Formula; Symmetry; Case; Theory; Remark; Result
antipolar ZrO2 (orthorhombic, Pbca, No. 61) with site occupancies of 12.5% Sc (cation) and 6.25% F (anion); -; no applied stress, one SQS realization with cell contents Zr28Sc4O60F4; HSE06 on r²SCAN+rVV10 geometries; not checked against measurements; calculated bandgap (counting any defect levels) 5.54 eV
Ru(0001) surface with a 1/4 ML p(2×2) oxygen adlayer in hcp hollow sites; -; "surface Ru atom (bonded to 9 Ru, and to Cl of the adsorbate; 1.2 Å below the adsorbate-free surface's top heavy atom; one of 3 alike) beside the adsorbed product of the step HfCl4 → HfCl3* + Cl*, θ = 0.99 nm⁻²"; r²SCAN ΔSCF on r²SCAN+rVV10 geometries; "its lab check passed, but had no case like this; the product may have lower forms"; "ruthenium 3d5/2 electron binding energy below the Fermi level after calibration against a single experimental peak 279.71 eV; Ru 3d5/2 binding energy shift relative to the substrate peak -0.28 eV; ΔBE_initial(Ru 3d5/2) vs. substrate peak -0.23 eV; final-state (screening) contribution to the Ru 3d5/2 binding energy shift from the substrate line -0.05 eV"
SiO2 (amorphous, dried, strained exposed Si, 1.4 free OH/nm²); -; reaction Ge2H6 → Ge2H5* + H* (with the H going to the surface's O, opening one of the surface's Si-O bonds), 1.45 nm² supercell; r²SCAN+rVV10; "not checked against measurements; one patch of a glass that a learned potential made; the slab has a lower form"; ΔE, separated reactants → adsorbed products -1.29 eV
single Zn atom on freestanding pristine monolayer 1H-MoSe2; -; -; HSE06+rVV10 on r²SCAN+rVV10 geometries; not checked against measurements; Eb for penetration through the sheet, from the landing site 3.29 eV
bare W(110); -; "reaction MoF6 → MoF5* + F* at a full inhibitor layer of acetylacetone (enol) (bound by Hacac → C5H7O2* + ½ H2; 2.7 per nm²), less one molecule per cell,, 1.48 nm² cell"; optB88-vdW//r²SCAN+rVV10; "not checked against measurements; from a constrained structure, not a true saddle"; "TS energy relative to separated reactants -3.81 eV; change in transition-state energy due to the inhibitor (inhibited − uninhibited, most favorable site on each) -1.10 eV"
an isolated pair of neutral H and Bi atoms; -; lowest electronic state found, relative to the separate atoms; scalar-relativistic Hartree-Fock; "not checked against measurements; lacks spin-orbit coupling, which matters here"; "interaction potential at an internuclear distance of 0.5 Å 152.8 eV; interaction potential at an internuclear distance of 0.6 Å 88.52 eV; interaction potential at an internuclear distance of 0.7 Å 54.02 eV; interaction potential at an internuclear distance of 0.8 Å 33.84 eV; interaction potential at an internuclear distance of 0.9 Å 21.21 eV; interaction potential at an internuclear distance of 1 Å 13.00 eV"
(2,4-dimethylpentadienyl)(ethylcyclopentadienyl)ruthenium adsorbed on 4H-SiC(0001), with one OH on each top Si atom; -; coverage 1.02 per nm², intact; r²SCAN+rVV10; an idealized termination; "surface deformation energy 0.02 eV; adsorbate deformation energy 0.01 eV; E_int between the deformed adsorbate and surface -0.75 eV; E_ads,nl (nonlocal dispersion part of the adsorption energy) -0.58 eV"
gaseous Al(NH2); -; name: amidoaluminium; binary-encounter-Bethe (BEB) theory on Hartree-Fock orbitals with an ωB97M-V threshold; not checked against measurements; "total ionization cross section at an incident electron energy of 10 eV 0.486 Å²; total ionization cross section at an incident electron energy of 12 eV 1.25 Å²; total ionization cross section at an incident electron energy of 15 eV 2.28 Å²; total ionization cross section at an incident electron energy of 20 eV 3.70 Å²; total ionization cross section at an incident electron energy of 30 eV 5.31 Å²; total ionization cross section at an incident electron energy of 50 eV 6.24 Å²"
perovskite-phase SrTiO3 with Hf occupying 1 of the Ti sites in 4 formula units; -; (001) epitaxial film at a biaxial misfit strain of +1%, P1 phase; HSE06 on r²SCAN+rVV10 geometries; "not checked against measurements; for one orientation of the dopants"; calculated bandgap 4.04 eV
amorphous In-Ga-Zn-O (In:Ga:Zn = 1:1:4); -; Zn atom (bonded to 4 O at 1.94 to 2.12 Å), quenched structure 3, no defects; r²SCAN with semicore states; "such values missed their lab check; a learned potential made the glass"; ⁶⁷Zn NQCC (C_Q) -18.2 MHz
bcc-Mo Σ19 (116)[1-10] symmetric tilt grain boundary containing Ti; -; with 1.63 solute atoms per square nanometre; PBEsol; the same calculation in r2SCAN missed its lab check; min. E_seg, E(most stable segregation site) − E(most stable site in bulk Mo) -0.09 eV
amorphous ternary oxide containing gallium and zinc in a mole ratio of 5 to 1; -; "Ga atom (neighbours O at 1.82, 1.82 and 1.90 Å; H at 1.98 Å; nearest metal Ga at 2.73 Å; 1.61 Å from the defect) at an O vacancy holding one H (charge 0; as H on metal; the missing O was bonded to 3 Ga and 1 Zn; nearest metals Ga at 1.6 Å, Ga at 1.9 Å, Ga at 2.3 Å, Zn at 2.7 Å and Ga at 3.4 Å)"; r²SCAN; "not checked against measurements; a learned potential made the glass; this method's Ga and In couplings were 30 to 70% too small in two measured radicals; the isotropic part lacks core polarization; this form is never the stable one in HSE06"; "a_iso for ⁶⁹Ga 504 MHz; ⁶⁹Ga hyperfine tensor principal component with the smallest absolute value 466 MHz; intermediate-magnitude ⁶⁹Ga A-tensor principal component 474 MHz; largest-magnitude principal value of the ⁶⁹Ga hyperfine tensor 574 MHz"
rock-salt AlN doped with 50 at.% Sc (cation basis); -; no applied stress, one SQS realization with cell contents Al24Sc24N48; HSE06 on r²SCAN+rVV10 geometries; not checked against measurements; "VBM relative to wurtzite, aligned at the anions 1.20 eV; conduction band edge position relative to the wurtzite conduction band edge, aligned at the anions -1.31 eV"
SiMe3(OMe) adsorbed on bare RuAl(110); -; coverage 1.00 per nm², intact; r²SCAN+rVV10; at best metastable, as a reacted form is lower in r2SCAN+rVV10; "shortest O_ads–Ru_surf bond distance 2.34 Å; largest change in d(Si–O) from the free to the adsorbed molecule 0.042 Å; largest change in d(C–H) from the free to the adsorbed molecule 0.025 Å; largest change in d(C–O) from the free to the adsorbed molecule 0.022 Å"
amorphous In-Ga-Zn-O (In:Ga:Zn = 3:1:2); -; "Zn atom (bonded to 4 O; 2.86 Å from the defect) at an O vacancy (charge 0; the missing O was bonded to 1 In, 1 Ga and 2 Zn; nearest metals Ga at 1.7 Å, In at 1.9 Å, Zn at 2.4 Å, Zn at 2.9 Å and Zn at 2.9 Å)"; r²SCAN; "such values missed their lab check; a learned potential made the glass; includes a lasting rearrangement of the glass"; "⁶⁷Zn NQCC (C_Q) -18.5 MHz; asymmetry ηQ of the quadrupole coupling tensor 0.74"
Co(CH3CH(CH3)NCHCHNC(CH3)CH3)(iPr-dad) adsorbed on Al/Co-terminated CoAl(110); -; iPr-dad: 1,4-diisopropyl-1,4-diazabutadiene; rev-vdW-DF2; the program warned about an electronic state; "smallest bond length between Co of the adsorbate and Al of the surface 2.19 Å; shortest adsorbate-surface Co-Co bond length 2.49 Å; smallest bond length between N of the adsorbate and Co of the surface 2.03 Å; smallest bond length between C of the adsorbate and Co of the surface 1.96 Å; smallest bond length between C of the adsorbate and Al of the surface 2.36 Å; smallest bond length between N of the adsorbate and Al of the surface 1.96 Å"
Ir(111) with adsorbed CCHCHCCHCO; -; -; RPBE//rev-vdW-DF2; the same calculation in rev-vdW-DF2 missed its lab check; reaction energy to form it from the gases CH4, H2O and H2 8.42 eV
gas-phase dissociative electron attachment e⁻ + n-C5H12 → nPr + C2H5⁻; -; parent molecule: pentane; ωB97M-V//ωB97X-D3(BJ); not checked against measurements; 0 K thermochemical limit for the reaction 3.95 eV
SiH3⁻ formation from Si2H5Cl by gas-phase DEA with loss of neutral SiH2Cl; -; parent molecule: chlorodisilane; ωB97M-V//ωB97X-D3(BJ); not checked against measurements; 0 K thermochemical limit for the reaction 1.83 eV
amorphous ternary oxide containing indium and zinc in a mole ratio of 1 to 3; -; 54 Zn atoms, quenched structure 4, no defects; HSE06 on r²SCAN geometries; "such values missed their lab check; a learned potential made the glass"; "mean absolute ⁶⁷Zn quadrupolar coupling constant C_Q over all sites 21.3 MHz; average absolute nuclear quadrupole coupling constant (C_Q) of ⁶⁷Zn for the 45 sites with 4-fold oxygen coordination 21.3 MHz; average absolute nuclear quadrupole coupling constant (C_Q) of ⁶⁷Zn for the 8 sites with 5-fold oxygen coordination 17.7 MHz"
InP; -; Bi_In center, neutral charge state; PBEsol (partly with r²SCAN force constants) + T-matrix and Boltzmann transport; "the same calculation in r2SCAN missed its lab check; from a small supercell, whose images affect the defect strongly"; "κ_lat(300 K) at a defect concentration of 1×10¹⁷ cm⁻³ 50.3 W/m·K; kL (300 K, defect conc. 1e18 cm⁻³) 45.3 W/m·K; kL (300 K, defect conc. 1e19 cm⁻³) 31.6 W/m·K; lattice thermal conductivity at 300 K for a defect concentration of 1 × 10²⁰ cm⁻³ 16.8 W/m·K; lattice thermal conductivity κL (300 K, 1e21 defects/cm³) 6.55 W/m·K"
clean MgO(100); -; "surface O atom (bonded to H and 5 Mg; donating an H bond to F; 0.1 Å above the adsorbate-free surface's top heavy atom) beside reacted HF (split into F (on Mg) and H (on O)), θ = 0.71 nm⁻²"; r²SCAN on r²SCAN+rVV10 geometries; other products may be lower; "Bader effective charge of oxygen in the ground state -1.58 e; Bader charge of O with the core hole (hole charge included) -0.92 e"
the gas-phase dissociation TiCp(NH2) → TiCp + NH2; -; -; B2GP-PLYP-D3(BJ)//ωB97X-D3(BJ); "not checked against measurements; a ground state's spin is unsure"; energy required to break the bond at T = 0 K 4.25 eV
beta-Ga2O3; C2/m; V_O-H_i pair, at the O site with 3 Ga neighbors (average distance 1.91 Å), spin moment 1 μB in the +2 charge state and 0 μB in the +1 charge state, with the +1 charge state in a metastable structure; r²SCAN; "one charge is never the lowest (negative U); the pair isn't bound at some charges; the host also self-traps holes; such energies were too low in their lab check"; "vertical optical emission energy, defect to valence band, charge +1 before capture 0.12 eV; E_opt (vertical), hole photoionization to the valence band from charge +2 2.43 eV"
chlorine interstitial (Cl_i) in low-density amorphous InGaZnO4, density 5.53 g/cc; -; at a site where it rests at charge -1 as a chloride ion, with Cl bonded to Zn at 2.30 Å, Zn at 2.51 Å, In at 2.77 Å, Fermi level at the conduction band minimum, against ½Cl2; r²SCAN; "a learned potential made the glass; not checked against measurements; one site in one model"; energy of formation for charge state -1 -0.62 eV
gas-phase reaction Sc(NMe2)3 + H2O → Sc(NMe2)2(OH) + HNMe2; -; -; ωB97M-V; -; "transition-state imaginary wavenumber (magnitude) 404 1/cm; r‡(O···H), breaking 1.084 Å; r‡(Sc···N), breaking 2.137 Å; dTS(N-H), forming bond 1.537 Å; dTS(Sc-O), forming bond 2.189 Å"
amorphous HfO2 with 6.7 OH per nm²; -; "H2 adsorbed on a full inhibitor layer of butylphosphonic acid (bound by BuPO3H2 + OH* → PC4H10O3* + H2O; 3.3 per nm²), 1.19 nm² cell, gas at 10 Pa"; transition-state theory on rev-vdW-DF2//r²SCAN+rVV10; "r2SCAN+rVV10 missed its lab check on layers' densities and losses; one patch of a glass that a learned potential made"; log10 θeq of the intact molecule at 250 °C, neglecting reactions -6.5
Pca2_1 ZrO2 (101) slab in vacuum (8 cation layers); -; polar c axis, coverage of 3 H2O per 37 Å² on each face; r²SCAN+rVV10; "not checked against measurements; it may have no barrier to the lower form; only metastable"; "effective coordination number (ECoN) of cation layer 7 from the positive polar face 6.7; effective coordination number (ECoN) of cation layer 8 from the positive polar face 6.3"
SiBr3CH3* on Si-terminated TaSi2(10-12); -; -; detailed balance with unit sticking on optB88-vdW//rev-vdW-DF2; the same calculation in rev-vdW-DF2 missed its lab check on binding energies; "common logarithm of the desorption rate coefficient k_des in s⁻¹ at 200 °C 10.7; common logarithm of the desorption rate coefficient k_des in s⁻¹ at 300 °C 11.7; common logarithm of the desorption rate coefficient k_des in s⁻¹ at 400 °C 12.4"
Zn(C2H5)(acac)* → Zn(C2H5)* + acac* on Cu(111); -; acac: acetylacetonate; rev-vdW-DF2; this method puts whole depositions too far uphill; reaction energy at infinite separation of the adsorbed species 0.29 eV
HfSiO4; I41/amd; interstitial Cl; r²SCAN; "the guest may have taken a host atom's site; this charge state isn't settled"; d_min(Cl–Hf), q = -3 2.39 Å
Si(110) covered by a monolayer of hydrogen (one atom bound to each uppermost Si); -; reaction Si-H* + SiH3Me → Si-SiH2Me* + H2 (SiH3Me = methylsilane), 1.25 nm² supercell; optB88-vdW//r²SCAN+rVV10; not checked against measurements; "ΔE, separated reactants → adsorbed products -0.18 eV; net reaction energy with reactants and products at infinite separation -0.11 eV; by-product desorption energy 0.07 eV"